DFT results

| crystal | symmetry | method | remark | result |
|---|---|---|---|---|
| AlHS | Pnnm | r2SCAN+rVV10 | - | calculated least direct gap 3.79 eV |
| Sm2SiCl2 | P-3m1 | HSE06 hybrid DFT | 4f levels left out | calculated least direct gap 0.66 eV |
| C13H16O3 | P2_1 | HSE06 hybrid DFT | - | calculated least direct gap 5.50 eV; calculated band gap with spin-orbit coupling 5.50 eV |
| C10H12O4 | P2_1/c | HSE06 hybrid DFT | - | calculated least direct gap 7.05 eV; calculated band gap with spin-orbit coupling 6.99 eV |
| CsGeP | P6_3mc | HSE06 hybrid DFT | - | calculated least direct gap 0.99 eV; calculated band gap with spin-orbit coupling 0.76 eV |
| Li6B4O9 | P2_1/c | r2SCAN meta-GGA | - | calculated least direct gap 5.69 eV |
| NH4HF2 | Pmna | HSE06 hybrid DFT | - | calculated least direct gap 9.31 eV; calculated band gap with spin-orbit coupling 9.29 eV |
| AgPt2S3 | P-3m1 | HSE06 hybrid DFT | - | calculated least direct gap 1.24 eV; calculated band gap with spin-orbit coupling 0.87 eV; calculated least direct gap with spin-orbit coupling 1.05 eV |
| Rb3SeI | Pnma | r2SCAN+rVV10 | - | calculated least direct gap 2.00 eV; calculated band gap with spin-orbit coupling 1.96 eV |
| CaMnAs2O7 | P21/c | HSE06 hybrid DFT | - | calculated least direct gap 3.60 eV |
| PbMnSn2Cl8 | P-1 | HSE06 hybrid DFT | - | calculated least direct gap 3.84 eV; calculated band gap with spin-orbit coupling 3.26 eV |
| EuAl2As2O7 | R32 | HSE06 hybrid DFT | - | calculated least direct gap 2.94 eV |